Calculations on CaAg3Pd4O12 [Im-3, cubic] with DFT-r2SCAN yield a volume per atom of 11.2 Å³/atom.